Simulation summary

1. Cl6Rb2Se (Fm-3m): r²SCAN+rVV10 energy spacing of the two uppermost valence bands 0.33 eV
2. Nb2Ti5Zr (Fmm2): r²SCAN unscreened plasma frequency 3.07 eV, root-mean-square Fermi velocity 2.63 ×10⁵ m/s, ρ0λ product 14.5 ×10⁻¹⁶ Ω m², smallest principal plasma frequency 2.71 eV, ħω_p (max) 3.60 eV, figure of merit ρλ along the optimal transport axis 10.8 ×10⁻¹⁶ Ω m²
3. Bi2Cs2PuS6 (C2/m): r²SCAN+rVV10 hole mass 6° off the a-axis 0.66 mₑ, mh* (∥ b) 1.0 mₑ, valence-band hole effective mass at an angle of 6° to the reciprocal axis c* 3.9 mₑ
4. Mg2Pd8Si (Immm): r²SCAN density of states at the Fermi level 0.29 per eV per atom